* monoclinic calcium nitride (C2/m, monoclinic), (0 0 1) surface plane, thickness t = 15.1 Å: r²SCAN mean nearest-neighbour distance 2.324 angstrom, slab thickness between the outermost nuclei 15.38 angstrom, minimum interatomic distance 2.174 angstrom
* tetragonal SrNi2Si2N (I4/mmm, tetragonal), neutral Si-on-Ni antisite, calculated in a cell of 30 atoms: HSE06 N(E) within ~0.4 eV of EF 0.256 states/eV per atom
* Ag2In (Pnma), (010) surface, 8.4 Å film: r2SCAN+D4 work function φ 4.21 eV
* trigonal HfTaSe3Te (P3m1, trigonal), neutral Se vacancy defect (site 3 of 3), 24-atom host supercell, chemical potentials taken from the elemental phases: HSE06+D3(BJ) (remark: doubtful: it includes the strain energy of another functional's geometry) defect formation energy 4.11 eV
* monoclinic CrTi2Te4 (C2/m, monoclinic), (1 1 0) surface plane, thickness t = 10.8 Å: PBEsol work function φ 4.63 eV
* orthorhombic Ba2Ru2AsP (Imma, orthorhombic): r²SCAN ρ 5.689 g cm⁻³, mean nearest-neighbour distance 2.675 angstrom, a-axis lattice constant 5.834 angstrom, lattice parameter b 5.845 angstrom, c-axis lattice parameter 19.95 angstrom, mean separation ⟨d⟩ between phosphorus and its 4 closest neighbors 2.325 angstrom
* tetragonal Ru4Ir4Co (I4/mmm, tetragonal): vdW-DF-cx N(E) within ~0.2 eV of EF 0.921 states/eV per atom
* BaPtZn (P63/mmc), Rb substituting for Ba, 1 in 8: r2SCAN+SOC substitutional energy 1.55 eV